First-principles data

spinel CoCr2O4 (Fd-3m); DFT (PBEsol); net magnetic moment: 1.26 μB per atom [experiment: saturation moment per atom = 0.0257 μB (spinel, 0 K)]
VCdGeO5 (C2/c, No. 15); PBE+U; net magnetic moment: 0.12 μB per atom
NiCo2Rh (P3m1, No. 156); DFT (PBE); net magnetic moment: 1.20 μB per atom
Mn2P (P-62m, No. 189); DFT (PBEsol); net magnetic moment: 1.13 μB per atom